Computed values

Ba3CaF8 [Pm-3m] by r²SCAN, of the electrons alone, at long wavelengths → index of refraction 1.506, birefringence magnitude 0.000
orthorhombic zirconium titanium oxide ZrTi2O6 [Imma] by r²SCAN, of the electrons alone, at long wavelengths → index of refraction 2.430, birefringence magnitude 0.204
tetragonal strontium lanthanum scandium oxide SrLa2Sc2O7 [I4/mmm] by r²SCAN, of the electrons alone, at long wavelengths → index of refraction 2.090, birefringence magnitude 0.023
monoclinic lutetium indium fluoride LuIn2F9 [C2/c] by r²SCAN, of the electrons alone, at long wavelengths → index of refraction 1.388, birefringence magnitude 0.010
rhombohedral rubidium platinum sulfide RbPt2S3 [R-3m] by r²SCAN, of the electrons alone → index of refraction 2.698
monoclinic copper scandium selenide CuScSe2 [C2/m] by r²SCAN, of the electrons alone, at long wavelengths → index of refraction 3.203, birefringence magnitude 0.070
KThP3O10 [P212121] by r²SCAN, of the electrons alone, at long wavelengths → index of refraction 1.654, birefringence magnitude 0.013
hexagonal GaS by r²SCAN, of the electrons alone → index of refraction 2.355, birefringence magnitude 0.408 [lab value: refractive index = 2.715 (at 633 nm)]
rhombohedral potassium tin fluoride KSnF3 [R3c] by r²SCAN, of the electrons alone, at long wavelengths → index of refraction 1.572, birefringence magnitude 0.012
rhombohedral rubidium strontium tungsten oxide Rb2Sr2W3O12 [R-3m] by r²SCAN, of the electrons alone, at long wavelengths → index of refraction 2.001, birefringence magnitude 0.237
tetragonal thallium aluminum oxide TlAlO2 [I-42d] by r²SCAN, of the electrons alone, at long wavelengths → index of refraction 2.210, birefringence magnitude 0.027
monoclinic LuBi2S4Cl [C2/m] by r²SCAN, of the electrons alone → index of refraction 2.785, birefringence magnitude 0.279
Ca5Zr3F22 [P21212] by r²SCAN, of the electrons alone, at long wavelengths → index of refraction 1.571, birefringence magnitude 0.032
monoclinic lithium thallium calcium oxide LiTlCaO3 [C2/m] by r²SCAN, of the electrons alone → index of refraction 2.120, birefringence magnitude 0.152
orthorhombic rubidium bismuth fluoride RbBi2F7 [Pmmn] by PBEsol, of the electrons alone, at long wavelengths → index of refraction 1.690, birefringence magnitude 0.064
rhombohedral Y2Si2O(P2O7)3 [R-3c] by r²SCAN, of the electrons alone, at long wavelengths → index of refraction 1.545, birefringence magnitude 0.012